First-principles data

RPA@r²SCAN run on monoclinic Ta₃VB₄ (space group Cm, no. 8) finished: mixing energy relative to TaB and VB in the Cmcm structure = 30.11 meV/atom